Crystal	Symmetry	System	Functional	Remark	Result
BaCu2P2	I4/mmm	-	DFT-r2SCAN	-	density of states N(E) averaged over approximately E_F ± 0.2 eV 0.495 states/eV per atom
NiAuIn4 (101) surface	P4/mmm	14.6 Å film	DFT-r2SCAN	-	surface energy per unit area 0.82 J/m2
ZrNbFe4	F-43m	-	mBEEF	-	calculated band gap E_g 0.00 eV
LiZrPdAl	F-43m	Hf_Zr defect, 1 in 8	DFT-HSE06	doubtful: it includes the strain energy of another functional's geometry	substitution energy 0.15 eV
Ge2Bi2Se5	P-3m1	-	DFT (LDA)	-	electron effective mass m* 0.14 m₀
InGa3N2As2	Pm	neutral As_N defect (next to 3 Ga and 1 In), 32-atom cell, from the pure elements	PET-OMat-S (machine-learned potential)	-	E_form -0.95 eV
orthorhombic MnAl6	-	Re_Mn defect, 1 in 4	DFT-r2SCAN	-	lattice parameter along the a axis 7.507 Å; b 6.451 Å; unit-cell parameter c 8.800 Å; mean dopant-site bond length (CN = 10) 2.595 Å; ΔV_atom/V_atom 1.861 %
MnNiSn	P63/mmc	(11-20) surface, 8.6 Å film	r²SCAN+rVV10	-	density of states N(E) averaged over approximately E_F ± 0.2 eV 0.505 states/eV per atom; spin polarisation of the electronic states near the Fermi level -25.06 %; largest local spin magnetic moment μ_spin 4.127 μ_B
Ca2Al2O5	Fmmm	Ga_Al defect (4-fold site), 1 in 8	r²SCAN+D3(BJ)	-	substitution energy 2.90 eV
HfTe2	R-3m	sheet, 1 layer	MS2	-	calculated band gap E_g 0.00 eV
VTi3C3N (11-20) surface	R3m	4.5 Å film	DFT-r2SCAN	-	density of states N(E) averaged over approximately E_F ± 0.2 eV 0.399 states/eV per atom
AuGaTe2	Ibam	sheet, 1 layer	SCAN	-	ionization energy 5.36 eV